Computed values

DFT-LDA predicts that Si2CGe in P3m1 has a lattice constant a of 3.421 Å, a lattice constant c of 11.72 Å, a density of 3.936 g/cm³, a mean distance to the nearest neighbour of 2.047 Å and a shortest distance between two atoms of 1.888 Å.

GGA-PBEsol gives In substituting for Zn (site 3 of 3) in ordered Cd₀.₂₅Zn₀.₇₅Se₀.₅Te₀.₅ in Pm (substitution level 1/12) a lattice constant a of 7.378 Å, a lattice constant b of 4.264 Å, a lattice constant c of 7.354 Å, a mean distance from the doped site to its 4 nearest neighbours of 2.810 Å and a change in volume per atom of 2.343 %.

GGA-PBEsol predicts that Pt substituting for Ir in IrCo₃Si₄ in R3 (substitution level 1/4) has a lattice constant a of 6.344 Å, a lattice constant c of 7.811 Å, a mean distance from the doped site to its 13 nearest neighbours of 2.607 Å and a change in volume per atom of 0.290 %.

GGA-PBEsol predicts that Zn substituting for Cu (site 2 of 2) in Ni₃Cu₃Sn₂ in Pmm2 (substitution level 1/12) has a lattice constant a of 4.277 Å, a lattice constant b of 5.370 Å, a lattice constant c of 4.563 Å, a mean distance from the doped site to its 12 nearest neighbours of 2.675 Å and a change in volume per atom of 0.673 %.

GGA-PBE gives YbZrSi₂ in Amm2 a lattice constant a of 3.742 Å, a lattice constant b of 4.094 Å, a lattice constant c of 10.39 Å, a density of 6.686 g/cm³, a mean distance to the nearest neighbour of 2.640 Å and a shortest distance between two atoms of 2.449 Å.

GGA-PBE gives N substituting for C (site 1 of 6) in SnSi₅C₆ in P3m1 (substitution level 1/18) a lattice constant a of 3.174 Å, a lattice constant c of 15.62 Å, a mean distance from the doped site to its 4 nearest neighbours of 1.951 Å and a change in volume per atom of -0.504 %.

GGA-PBEsol predicts that TiNbCN in I-4m2 has a lattice constant a of 4.337 Å and a lattice constant c of 8.703 Å.

DFT-LDA predicts that Cu substituting for Ni (next to 4 Co, 4 Ni and 4 Pt) in Co₃Pt₂Ni₃ in P-4m2 (biaxial ε∥ = +0.8% on (001), 8.33% Cu) has a lattice constant a of 3.598 Å, a lattice constant c of 7.067 Å, a mean distance from the doped site to its 12 nearest neighbours of 2.552 Å and a change in volume per atom of 0.104 %.

GGA-PBEsol predicts that Na₅MgAg₂O₄ in C2 (near configuration) has a lattice constant a of 8.382 Å, a lattice constant b of 10.87 Å, a lattice constant c of 7.712 Å and a shortest distance between the two Mg atoms of 2.782 Å.

GGA-PBE predicts that GaAl₂N₃ in Cm has a lattice constant a of 11.57 Å, a lattice constant b of 3.158 Å and a lattice constant c of 7.478 Å.

PBE+D3(BJ) gives berndtite (tin(IV) sulfide) in P-3m1 a lattice constant a of 3.664 Å, a lattice constant c of 5.788 Å, a density of 4.512 g/cm³, a mean distance to the nearest neighbour of 2.580 Å and a mean spacing of the layers of 5.787 Å. As measured, it has a = 3.651, c = 5.904 Å (single crystal, vapor transport, 750-700 C, X-ray diffraction) and a density of 4.5 g/cm³ (berndtite, synthetic).

GGA-PBEsol predicts that Mn substituting for Fe (13-fold site) in iron carbide (Fe₃C) in Pnma (substitution level 1/24) has a lattice constant a of 4.930 Å, a lattice constant b of 6.667 Å, a lattice constant c of 4.368 Å, a mean distance from the doped site to its 2 nearest neighbours of 1.958 Å and a change in volume per atom of -0.273 %.

r2SCAN meta-GGA gives Cd substituting for Al in SrAlSi in P-6m2 (substitution level 1/8) a lattice constant a of 4.284 Å, a lattice constant c of 4.752 Å, a mean distance from the doped site to its 3 nearest neighbours of 2.532 Å and a change in volume per atom of 1.001 %.

GGA-PBE predicts that Cu substituting for Ir in L12 HfIr₃ (substitution level 1/24) has a lattice constant a of 3.961 Å, a mean distance from the doped site to its 12 nearest neighbours of 2.798 Å and a change in volume per atom of -0.270 %.

GGA-PBE gives gold (Au) a lattice constant a of 4.156 Å. In experiments on it, a = 4.08 Å (fcc).

DFT-LDA predicts that InAl₂Sb₃ in P3m1 has a lattice constant a of 4.412 Å and a lattice constant c of 10.80 Å.

PBE+D3(BJ) gives vanadium substituting for Cr in chromium(VI) oxide (CrO₃) in Ama2 (substitution level 1/8) a lattice constant a of 5.776 Å, a lattice constant b of 8.588 Å, a lattice constant c of 4.719 Å, a mean distance from the doped site to its 4 nearest neighbours of 1.730 Å and a change in volume per atom of -0.619 %.

GGA-PBE gives Te substituting for As (next to 4 B) in GaBAs2 in P3m1 (6.25% Te) a lattice constant a of 3.759 Å, a lattice constant c of 12.50 Å, a mean distance from the doped site to its 4 nearest neighbours of 2.406 Å and a change in volume per atom of 2.063 %.

GGA-PBEsol gives Si₅C in Imm2 a lattice constant a of 3.537 Å, a lattice constant b of 10.81 Å and a lattice constant c of 5.088 Å.

GGA-PBEsol predicts that wurtzite AlN in P63mc (under -0.5% of biaxial strain in the (0001) plane) has a lattice constant a of 3.098 Å and a lattice constant c of 4.998 Å. As measured, AlN (hexagonal, P63mc) has a = 3.111, c = 4.974 Å (ceramic, after sintering at 4.95 GPa and 1700 C, X-ray diffraction).

PBE+D3(BJ) gives HfZrSnSe₆ in P3m1 a lattice constant a of 3.768 Å and a lattice constant c of 18.18 Å.

GGA-PBEsol predicts that Co3InPbS2 in R-3m has a lattice constant a of 5.294 Å and a lattice constant c of 13.47 Å.

GGA-PBE gives a (10-10) film of MoP (about 14 Å thick) a lattice constant a of 3.230 Å, a lattice constant b of 6.440 Å, a mean distance to the nearest neighbour of 2.411 Å and a height between the outermost atoms of 13.12 Å.

GGA-PBEsol predicts that CrAu₃ in Pm-3m has a lattice constant a of 4.042 Å, a density of 16.16 g/cm³, a mean distance to the nearest neighbour of 2.858 Å and a shortest distance between two atoms of 2.858 Å.